When the gas-phase dissociative electron attachment e⁻ + TeH(iPr) → TeH⁻ + iPr is calculated with r²SCAN-D4//ωB97X-D3(BJ) (remark: not checked against measurements), the E_th (thermochemical, 0 K) is -0.16 eV.
When the gas-phase dissociative ionization e⁻ + SiH3(NEtMe) → SiH2(NEtMe)⁺ + H + 2 e⁻ is calculated with PBE0-D3(BJ)//ωB97X-D3(BJ) (remark: not checked against measurements), the E_th (thermochemical, 0 K) is 9.85 eV.
When the gas-phase dissociative ionization e⁻ + Hf(CF3)(OMe)3 → Hf(CF3)(OMe)2⁺ (rearranged) + OCH3 + 2 e⁻ is calculated with B2GP-PLYP-D3(BJ)//ωB97X-D3(BJ) (remark: not checked against measurements), the E_th (thermochemical, 0 K) is 10.23 eV.
When the gas-phase dissociative ionization e⁻ + AlH3(NCMe) → AlH2(NCMe) + H⁺ + 2 e⁻ (NCMe: acetonitrile) is calculated with PBE0-D3(BJ)//ωB97X-D3(BJ) (remark: not checked against measurements), the E_th (thermochemical, 0 K) is 16.80 eV.
When dissociative ionization of gaseous Ni(CO)2(N2) to Ni(CO)2⁺ + N2 + 2e⁻ by electron impact is calculated with ωB97M-V//ωB97X-D3(BJ) (remark: not checked against measurements; far from the other functionals; the double hybrid and the other functionals disagree), the E_th (thermochemical, 0 K) is 7.73 eV.
We ran CCSD(T)//ωB97X-D3(BJ) on the gas-phase dissociative electron attachment e⁻ + PH(SiH3) → PH⁻ + SiH3 (remark: not checked against measurements) and found that its E_th (thermochemical, 0 K) is 1.80 eV.
We ran B2GP-PLYP-D3(BJ)//ωB97X-D3(BJ) on the gas-phase dissociative electron attachment e⁻ + SiCl2(NCMe) → SiCl2⁻ + MeCN (NCMe: acetonitrile) (remark: not checked against measurements) and found that its E_th (thermochemical, 0 K) is -0.71 eV.
We ran B2GP-PLYP-D3(BJ)//ωB97X-D3(BJ) on the gas-phase dissociative ionization e⁻ + InCl(NEt2) → In(NEt2) + Cl⁺ + 2 e⁻ (remark: not checked against measurements) and found that its E_th (thermochemical, 0 K) is 15.25 eV.
When dissociative ionization of gaseous MgI(NH2) to MgI⁺ + NH2 + 2e⁻ by electron impact is calculated with r²SCAN-D4//ωB97X-D3(BJ) (remark: not checked against measurements), the E_th (thermochemical, 0 K) is 10.81 eV.
We ran ωB97M-V//ωB97X-D3(BJ) on the dissociation of an isolated InFBr2 molecule into InFBr and Br⁻ upon capture of a free electron (remark: not checked against measurements) and found that its E_th (thermochemical, 0 K) is -0.15 eV.
When the gas-phase ion-pair formation e⁻ + NMe2 → MeN=CH2⁺ + H⁻ + e⁻ (parent molecule: dimethylaminyl radical) is calculated with B2GP-PLYP-D3(BJ)//ωB97X-D3(BJ) (remark: not checked against measurements), the E_th (thermochemical, 0 K) is 9.88 eV.
When the gas-phase ion-pair formation e⁻ + NiF(dmamp) → NiF⁻ + dmamp⁺ (rearranged) + e⁻ (dmamp: 1-dimethylamino-2-methyl-2-propoxo) is calculated with r²SCAN-D4//ωB97X-D3(BJ) (remark: not checked against measurements; a ground state's spin is unsure), the E_th (thermochemical, 0 K) is 8.06 eV.